the gas-phase reaction BiH2(SMe) → BiH2 + SMe was studied in a collision-limit estimate on CCSD(T)//PBE0-D3(BJ) (remark: not checked against measurements), where its maximum possible log10 k∞ at 200 °C, k∞ in s⁻¹ equals -4.9, its maximum possible log10 k∞ at 300 °C, k∞ in s⁻¹ equals -1.0 and its maximum possible log10 k∞ at 400 °C, k∞ in s⁻¹ equals 1.8.
the gas-phase reaction AuCl(vtms) → AuCl + SiMe3(vinyl) (vtms: vinyltrimethylsilane) was studied in a collision-limit estimate on CCSD(T)//PBE0-D3(BJ) (remark: not checked against measurements), where its maximum possible log10 k∞ at 200 °C, k∞ in s⁻¹ equals -5.1, its maximum possible log10 k∞ at 300 °C, k∞ in s⁻¹ equals -1.0 and its maximum possible log10 k∞ at 400 °C, k∞ in s⁻¹ equals 1.9.
Within a collision-limit estimate on ωB97M(2)//PBE0-D3(BJ), the gas-phase reaction MoO2Cl2(NMe3) → MoO2Cl2 + NMe3 (remark: not checked against measurements) is found to have a maximum possible log10 k∞ at 200 °C, k∞ in s⁻¹ of 8.9, a maximum possible log10 k∞ at 300 °C, k∞ in s⁻¹ of 10.7 and a maximum possible log10 k∞ at 400 °C, k∞ in s⁻¹ of 11.9.
Within a collision-limit estimate on ωB97M(2)//PBE0-D3(BJ), the gas-phase reaction Sr(NEtMe)2 → Sr(NEtMe) + NEtMe (remark: not checked against measurements) is found to have a maximum possible log10 k∞ at 200 °C, k∞ in s⁻¹ of -7.8, a maximum possible log10 k∞ at 300 °C, k∞ in s⁻¹ of -3.0 and a maximum possible log10 k∞ at 400 °C, k∞ in s⁻¹ of 0.4.
Within a collision-limit estimate on PBE0-D3(BJ), the gas-phase reaction ZrCp2(OH)2 → ZrCp2(OH) + OH (remark: not checked against measurements) is found to have a maximum possible log10 k∞ at 200 °C, k∞ in s⁻¹ of -28.0, a maximum possible log10 k∞ at 300 °C, k∞ in s⁻¹ of -19.9 and a maximum possible log10 k∞ at 400 °C, k∞ in s⁻¹ of -14.2.
the gas-phase reaction BH2Br → BHBr + H was studied in a collision-limit estimate on r²SCAN-D4//PBE0-D3(BJ) (remark: not checked against measurements), where its maximum possible log10 k∞ at 200 °C, k∞ in s⁻¹ equals -28.8, its maximum possible log10 k∞ at 300 °C, k∞ in s⁻¹ equals -20.8 and its maximum possible log10 k∞ at 400 °C, k∞ in s⁻¹ equals -15.1.
Within a collision-limit estimate on ωB97M-V//PBE0-D3(BJ), the gas-phase reaction ReCp(CO)2(N2) → ReCp(CO)2 + N2 (remark: not checked against measurements) is found to have a maximum possible log10 k∞ at 200 °C, k∞ in s⁻¹ of 2.5, a maximum possible log10 k∞ at 300 °C, k∞ in s⁻¹ of 5.1 and a maximum possible log10 k∞ at 400 °C, k∞ in s⁻¹ of 6.9.
Within a collision-limit estimate on CCSD(T)//PBE0-D3(BJ), the gas-phase reaction Si(nPr)(NMe2)3 → Si(NMe2)3 + nPr (remark: not checked against measurements) is found to have a maximum possible log10 k∞ at 200 °C, k∞ in s⁻¹ of -19.9, a maximum possible log10 k∞ at 300 °C, k∞ in s⁻¹ of -12.8 and a maximum possible log10 k∞ at 400 °C, k∞ in s⁻¹ of -7.7.
Within a collision-limit estimate on ωB97M(2)//PBE0-D3(BJ), the gas-phase reaction ZnCl(Me-amd) → Zn(Me-amd) + Cl (Me-amd: N,N'-dimethylacetamidinato) (remark: not checked against measurements) is found to have a maximum possible log10 k∞ at 200 °C, k∞ in s⁻¹ of -33.1, a maximum possible log10 k∞ at 300 °C, k∞ in s⁻¹ of -24.3 and a maximum possible log10 k∞ at 400 °C, k∞ in s⁻¹ of -18.2.
Within a collision-limit estimate on ωB97M-V//PBE0-D3(BJ), the gas-phase reaction [Cu(NEt2)]2 → 2 Cu(NEt2) (remark: not checked against measurements; unsure, as CCSD(T) disagrees) is found to have a maximum possible log10 k∞ at 200 °C, k∞ in s⁻¹ of -7.6, a maximum possible log10 k∞ at 300 °C, k∞ in s⁻¹ of -2.8 and a maximum possible log10 k∞ at 400 °C, k∞ in s⁻¹ of 0.5.
Within a collision-limit estimate on PBE0-D3(BJ), the gas-phase reaction HfF → Hf + F (remark: not checked against measurements; spin-orbit coupling is treated only roughly) is found to have a maximum possible log10 k∞ at 200 °C, k∞ in s⁻¹ of -55.0, a maximum possible log10 k∞ at 300 °C, k∞ in s⁻¹ of -42.7 and a maximum possible log10 k∞ at 400 °C, k∞ in s⁻¹ of -34.1.
Within a collision-limit estimate on PBE0-D3(BJ), the gas-phase reaction GeCl3(hmds) → GeCl3 + hmds (hmds: bis(trimethylsilyl)amido) (remark: not checked against measurements) is found to have a maximum possible log10 k∞ at 200 °C, k∞ in s⁻¹ of -17.7, a maximum possible log10 k∞ at 300 °C, k∞ in s⁻¹ of -10.9 and a maximum possible log10 k∞ at 400 °C, k∞ in s⁻¹ of -6.1.